First-principles data

Zr6CoSn2 in P-62m, hexagonal, Mössbauer signal from 119Sn nuclei by DFT-r2SCAN → δ_IS (Sn, rel. to CaSnO3 or SnO2) 1.73 mm/s, tin quadrupole splitting Δ -1.35 mm/s, V_zz(Sn) 16.2 ×10²¹ V/m², asymmetry parameter of the electric field gradient at Sn 0.00
Ba2MgAg3In4 in P-4m2, tetragonal by DFT-r2SCAN → interband part of Im ε(ω) at a photon energy of 3 eV 7.4, interband part of Im ε(ω) at a photon energy of 5 eV 4.5
TaNbNiPt in P4mm, tetragonal by DFT-r2SCAN → interband part of Im ε(ω) at a photon energy of 3 eV 21, interband part of Im ε(ω) at a photon energy of 5 eV 13
Ho5Ge3C in P63/mcm, hexagonal by DFT-r2SCAN → N(E_F) 0.71 per eV per atom
Hf2AsSe2 in R-3m, rhombohedral by r2SCAN+rVV10 → dip position in the reflection spectrum 570 nm, reflectivity at the dip 19 %
Zr2Ti4Ga3N3 in C2/c, monoclinic by DFT-r2SCAN → Zr 4d projected DOS at the Fermi level (states/eV per Zr atom) 0.44, Ti 3d projected DOS at the Fermi level (states/eV per Ti atom) 0.70, Ga 4s projected DOS at the Fermi level (states/eV per Ga atom) 0.021, Ga 4p projected DOS at the Fermi level (states/eV per Ga atom) 0.11, N 2p projected DOS at the Fermi level (states/eV per N atom) 0.048
Ni2TiGa in P63/mmc, hexagonal by DFT-r2SCAN → second-order elastic constant C11 301 GPa, second-order elastic constant C12 129 GPa, second-order elastic constant C13 109 GPa, second-order elastic constant C33 291 GPa, second-order elastic constant C44 43.9 GPa
MnCuAl in P4/nmm by DFT-r2SCAN (remark: With all its spins parallel, the crystal lies 31 meV per spin above this order in r2SCAN, which is far more than in the model. So its spins don't follow the model, and none of these values can be relied on) → average manganese spin moment with its induced spin polarisation included 3.18 μB
GdGaGe2O7 in P21/c, monoclinic by DFT-r2SCAN → second-order elastic constant C46 -3.4 GPa
AgCrTiS4 in I212121, orthorhombic by r2SCAN shifted to the HSE06 gap → n_∞ 3.50, ε_∞ 12.3, real part of the complex refractive index at 589 nm 3.23, long-wavelength Δn 0.142, birefringence at 589 nm 0.227, direct absorption onset at α = 1 μm⁻¹ 0.81 eV
In3Sb2 in P-3m1, trigonal by r2SCAN+rVV10 → formation enthalpy 0.0 eV atom⁻¹
ordered Mg0.8Zn0.2Pt in P4/mmm, tetragonal by DFT-r2SCAN → compression modulus 147 GPa
TaPdGa in I4mm, tetragonal by DFT-r2SCAN → avg. Bader charge (Ta) 0.79 e, avg. Bader charge (Pd) -0.80 e, avg. Bader charge (Ga) 0.00 e
BaBr2·H2O in Pnma by DFT-r2SCAN → CBM effective mass 0.36 m_e
FrMn2O4 in P-1 by r2SCAN+U → closest Mn–O contact distance 1.87 Å, closest Fr–O contact distance 3.03 Å
NiCd in Fd-3m, cubic by DFT-r2SCAN → interband part of Im ε(ω) at a photon energy of 0.5 eV 84, interband part of Im ε(ω) at a photon energy of 0.75 eV 39, interband part of Im ε(ω) at a photon energy of 1 eV 30, interband part of Im ε(ω) at a photon energy of 1.25 eV 27, interband part of Im ε(ω) at a photon energy of 1.5 eV 25, interband part of Im ε(ω) at a photon energy of 2 eV 16
RbAuS3 in C2/c, monoclinic by r2SCAN+SOC → spin-orbit-induced spin splitting in the valence band 0.00 meV, k-linear spin-splitting coefficient of the valence band 0.00 eV Å, conduction-band spin splitting 0.00 meV, CB spin-splitting coefficient α 0.00 eV Å
LiNbO3-type lithium osmate by DFT-r2SCAN → rigidity modulus 101 GPa, Young's modulus 253 GPa, Poisson's ratio ν 0.25, ρ 8.33 g/cm3, incompressibility K 171 GPa, universal anisotropy index A^U 1.1
ordered Hf0.5Ti1.5Pd in P4mm, tetragonal by DFT-r2SCAN → plasma energy 4.23 eV, square root of the mean-square Fermi velocity 4.34 ×10⁵ m/s, ρ_0 × λ 12.5 ×10⁻¹⁶ Ω m², smallest principal plasma frequency 3.47 eV, ω_p,max 4.56 eV, ρ_0λ along the best axis 10.9 ×10⁻¹⁶ Ω m²
K2ZrI2Br4 in C2/m by r2SCAN+rVV10 shifted to the HSE06 gap → direct absorption onset at α = 1 μm⁻¹ 3.36 eV, theoretical energy difference ΔE (absorption onset minus band gap) 0.03 eV, direct absorption onset at α = 10 μm⁻¹ 3.44 eV, direct optical absorption coefficient α at λ = 589 nm 0.00 per μm, ideal solar cell efficiency for a 0.5 μm thick absorber with direct absorption only 1.9 %
PbP2O7 in P21 by DFT-r2SCAN → V_zz(Pb) 7.81 ×10²¹ V/m², asymmetry parameter of the electric field gradient at Pb 0.42
elpasolite Cs2NaSmCl6 by r2SCAN+rVV10 → highest nuclear quadrupole resonance frequency of chlorine 2.38 MHz
Y2InSn2 in P4/mbm by DFT-r2SCAN → 5s-projected electron count per Sn site in the occupied bands 1.3, occupied Sn 5s band center relative to the Fermi level -7.93 eV, 5p-projected electron count per Sn site in the occupied bands 2.9, occupied Sn 5p band center relative to the Fermi level -2.92 eV
Zr5N6 in C2/m, monoclinic by DFT-r2SCAN → dip position in the reflection spectrum 600 nm, reflectivity at the dip 10 %